Simulation summary

Calculations on Ag1 Pt2 Sc1 (space group P4/mmm, No. 123) with r2SCAN yield a stiffness matrix element C13 of 139.3 GPa, a stiffness matrix element C33 of 269.6 GPa, a stiffness matrix element C44 of 86.03 GPa, a Poisson's ratio (Voigt–Reuss–Hill average) of 0.314, a longitudinal sound velocity v_l (polycrystalline) of 4.469 km s⁻¹ and a polycrystalline transverse sound velocity of 2.325 km s⁻¹. With PBEsol, we obtain for Pt8Ni (space group I4/mmm) a stiffness matrix element C13 of 240.1 GPa, a stiffness matrix element C33 of 359.5 GPa, a stiffness matrix element C44 of 102.4 GPa, a maximum local spin moment of 0.811 μB, a Poisson's ratio (Voigt–Reuss–Hill average) of 0.365 and a longitudinal sound velocity v_l (polycrystalline) of 4.368 km s⁻¹. With PBEsol, we obtain for ordered Mg0.6Hg0.4S (space group I-4m2, No. 119) a stiffness matrix element C13 of 52.64 GPa, a stiffness matrix element C33 of 66.10 GPa, a stiffness matrix element C44 of 26.06 GPa, a Poisson's ratio (Voigt–Reuss–Hill average) of 0.368, a longitudinal sound velocity v_l (polycrystalline) of 4.277 km s⁻¹ and a polycrystalline transverse sound velocity of 1.954 km s⁻¹. Calculations on Cu1 Ni6 Pt1 (space group P4/mmm, No. 123) with r2SCAN yield a stiffness matrix element C13 of 173.8 GPa, a stiffness matrix element C33 of 283.0 GPa, a stiffness matrix element C44 of 133.4 GPa, a maximum local spin moment of 0.774 μB, a Poisson's ratio (Voigt–Reuss–Hill average) of 0.303 and a longitudinal sound velocity v_l (polycrystalline) of 5.525 km s⁻¹. Calculations on Ca1 Pb1 Te2 (space group P4/mmm, No. 123) with PBEsol yield a stiffness matrix element C13 of 9.98 GPa, a stiffness matrix element C33 of 102.9 GPa, a stiffness matrix element C44 of 13.25 GPa, a Poisson's ratio (Voigt–Reuss–Hill average) of 0.262, a longitudinal sound velocity v_l (polycrystalline) of 3.417 km s⁻¹ and a polycrystalline transverse sound velocity of 1.939 km s⁻¹. Calculations on Al2 Cu1 Ti1 (space group P4/mmm, No. 123) (with the lattice vectors of TiPtAl2) with PBEsol yield a stiffness matrix element C13 of 78.28 GPa, a stiffness matrix element C33 of 143.1 GPa, a stiffness matrix element C44 of 93.33 GPa, a Poisson's ratio (Voigt–Reuss–Hill average) of 0.245, a longitudinal sound velocity v_l (polycrystalline) of 6.372 km s⁻¹ and a polycrystalline transverse sound velocity of 3.705 km s⁻¹. Calculations on In1 Sc2 Te1 (space group R-3m, No. 166) with HSEsol yield a stiffness matrix element C13 of 63.13 GPa, a stiffness matrix element C33 of 104.4 GPa, a stiffness matrix element C44 of 59.80 GPa, a Poisson's ratio (Voigt–Reuss–Hill average) of 0.303, a longitudinal sound velocity v_l (polycrystalline) of 4.438 km s⁻¹ and a polycrystalline transverse sound velocity of 2.359 km s⁻¹. With PBEsol, we obtain for Cr3 Ga1 Mn2 S8 (space group R-3m, No. 166) (remark: not the ground state) a stiffness matrix element C13 of 66.55 GPa, a stiffness matrix element C33 of 151.2 GPa, a stiffness matrix element C44 of 29.67 GPa, a maximum local spin moment of 4.016 μB, a Poisson's ratio (Voigt–Reuss–Hill average) of 0.340 and a longitudinal sound velocity v_l (polycrystalline) of 5.875 km s⁻¹. With PBEsol, we obtain for MgSc2SiSe6 (space group R-3) a stiffness matrix element C13 of 33.45 GPa, a stiffness matrix element C33 of 109.1 GPa, a stiffness matrix element C44 of 28.72 GPa, a Poisson's ratio (Voigt–Reuss–Hill average) of 0.270, a longitudinal sound velocity v_l (polycrystalline) of 4.265 km s⁻¹ and a polycrystalline transverse sound velocity of 2.392 km s⁻¹. With r2SCAN, we obtain for ordered Si0.5Ge0.5 (space group I-4, No. 82) a stiffness matrix element C13 of 52.55 GPa, a stiffness matrix element C33 of 148.7 GPa, a stiffness matrix element C44 of 76.41 GPa, a Poisson's ratio (Voigt–Reuss–Hill average) of 0.200, an empirically estimated Vickers hardness of 9.572 GPa and a longitudinal sound velocity v_l (polycrystalline) of 6.567 km s⁻¹. With PBEsol, we obtain for As1 K1 Sr1 (space group P4/nmm, No. 129) a stiffness matrix element C13 of 15.88 GPa, a stiffness matrix element C33 of 32.04 GPa, a stiffness matrix element C44 of 1.22 GPa, a median optical transition energy of 3.287 eV and a Poisson's ratio (Voigt–Reuss–Hill average) of 0.374. Calculations on As1 Cs2 P1 Sr2 (space group P4mm, No. 99) with PBEsol yield a stiffness matrix element C13 of 13.73 GPa, a stiffness matrix element C33 of 34.95 GPa, a stiffness matrix element C44 of 4.28 GPa, a Poisson's ratio (Voigt–Reuss–Hill average) of 0.309, a longitudinal sound velocity v_l (polycrystalline) of 2.825 km s⁻¹ and a polycrystalline transverse sound velocity of 1.485 km s⁻¹. With PBEsol, we obtain for ordered Hf0.5Zr0.5Fe2 (space group P-3m1, No. 164) a stiffness matrix element C13 of 112.3 GPa, a stiffness matrix element C33 of 314.6 GPa, a stiffness matrix element C44 of 72.47 GPa, a maximum local spin moment of 1.677 μB, a Poisson's ratio (Voigt–Reuss–Hill average) of 0.298 and a longitudinal sound velocity v_l (polycrystalline) of 5.237 km s⁻¹. Calculations on chalcopyrite silver aluminum selenide with PBEsol yield a stiffness matrix element C13 of 54.07 GPa, a stiffness matrix element C33 of 73.04 GPa, a stiffness matrix element C44 of 23.04 GPa, a Poisson's ratio (Voigt–Reuss–Hill average) of 0.366, a longitudinal sound velocity v_l (polycrystalline) of 4.139 km s⁻¹ and a polycrystalline transverse sound velocity of 1.903 km s⁻¹. Calculations on MoFeIr2 (space group P4/mmm) with HSE06 yield a stiffness matrix element C13 of 231.5 GPa, a stiffness matrix element C33 of 606.6 GPa, a stiffness matrix element C44 of 263.6 GPa, a Poisson's ratio (Voigt–Reuss–Hill average) of 0.230, a longitudinal sound velocity v_l (polycrystalline) of 6.255 km s⁻¹ and a polycrystalline transverse sound velocity of 3.702 km s⁻¹. Calculations on Bi2 S4 Sr1 (space group R-3m, No. 166) with r2SCAN+D3(BJ) yield a stiffness matrix element C13 of 21.62 GPa, a stiffness matrix element C33 of 41.20 GPa, a stiffness matrix element C44 of 21.09 GPa and a Poisson's ratio (Voigt–Reuss–Hill average) of 0.247.